monoclinic HfO2 (P21/c, No. 14), Si atom occupying a Hf lattice site paired with a F atom occupying an O lattice site, charge 0, spin 1/2, on the O site with 3 Hf at a mean 2.08 Å, about C1 symmetry, nucleus: O with 1 Si at 1.68 Å and 2 Hf at 2.10 to 2.18 Å, 1.68 Å from the atom with the most spin
functional: HSE06
isotropic ¹⁷O hyperfine coupling a: -47.0 MHz
axial ¹⁷O hyperfine coupling b (A∥ = a + 2b): -7.96 MHz
quadrupole coupling eQVzz/h of ¹⁷O: -3.15 MHz
field-gradient asymmetry η: 0.44
net spin on the atom (in its Voronoi cell): 0.049 electrons
net s spin on the atom (in its PAW sphere): 0.005 electrons

intermediate of the gas-phase ligand exchange Ti(N(CH3)2)2Cl2 + BH3 → TiH(N(CH3)2)2Cl + BH2Cl, singlet, with both the old and the new bonds
functional: PW6B95-D3(BJ)//ωB97X-D3(BJ)
remark: not checked against measurements
enthalpy at 298 K relative to the separated reactants: -71.0 kJ/mol